Computed values

bare TiN(100), ordered monolayer of the phosphonic acid C11H25O3P (R-PO(OH)2 → RPO3H* + ½ H2, R = undecyl), 3.2 molecules per nm², 2 per cell
functional: rev-vdW-DF2
remark: this kind of calculation missed its lab check; such tilts were far too large
mean tilt of the tails from the surface normal: 56 degrees

bare (101) surface of anatase TiO2, ordered monolayer of the alcohol C12H26O (R-OH → RO* + H*, R = dodecyl, H* on a surface anion), 3.45 molecules per nm², 2 per cell
functional: rev-vdW-DF2
remark: this kind of calculation missed its lab check; such tilts were far too large; protons moved, so the layer isn't quite the equation's product
mean tilt of the tails from the surface normal: 51.5 degrees

H–Si(100)-2×1 (two H per dimer, one on each Si), ordered monolayer of the alkene C14H28 (Si-H* + R-CH=CH2 → Si-CH2CH2R*, R = dodecyl), 3.38 molecules per nm², 2 per cell
functional: rev-vdW-DF2
remark: this kind of calculation missed its lab check; such tilts were far too large
mean tilt of the tails from the surface normal: 56 degrees

alpha-phase Al2O3 with a clean exposed (0001) plane, ordered monolayer of the carboxylic acid C12H24O3 (R-COOH → RCOO* + H*, R = 11-hydroxyundecyl, H* on a surface anion), 3.41 molecules per nm², 2 per cell
functional: rev-vdW-DF2
remark: this kind of calculation missed its lab check; such tilts were far too large
mean tilt of the tails from the surface normal: 53 degrees

clean Cu(111) single-crystal surface, ordered monolayer of the phosphonic acid C12H11O3P (R-PO(OH)2 → RPO3H* + ½ H2, R = biphenyl-4-yl), 4.55 molecules per nm², 2 per cell
functional: rev-vdW-DF2
remark: this kind of calculation missed its lab check; such tilts were far too large
mean tilt of the tails from the surface normal: 2.5 degrees

clean Cu2O(111) surface, ordered monolayer of the sulfonic acid C12H26O3S (R-SO3H → RSO3* + H*, R = dodecyl, H* on a surface anion), 4.84 molecules per nm², 3 per cell
functional: rev-vdW-DF2
remark: this kind of calculation missed its lab check; such tilts were far too large; a non-stoichiometric surface may be more stable; not every molecule is bonded to the surface; protons moved, so the layer isn't quite the equation's product; includes a rearrangement of the surface
mean tilt of the tails from the surface normal: 34 degrees

low-cristobalite SiO2(101) with single (non-geminal) silanols at an areal density of 4.9 nm⁻², ordered monolayer of the silanetriol C11H26O3Si (O-H* + R-Si(OH)3 → O-Si(OH)2R* + H2O, R = undecyl), 4.9 molecules per nm², 2 per cell
functional: rev-vdW-DF2
remark: this kind of calculation missed its lab check; such tilts were far too large; the silanes aren't cross-linked
mean tilt of the tails from the surface normal: 28.5 degrees

bare monoclinic HfO2(-111), ordered monolayer of the thiol C4H10S (R-SH → RS* + H*, R = butyl, H* on a surface anion), 4.58 molecules per nm², 2 per cell
functional: rev-vdW-DF2
remark: this kind of calculation missed its lab check; such tilts were far too large; protons moved, so the layer isn't quite the equation's product
mean tilt of the tails from the surface normal: 31 degrees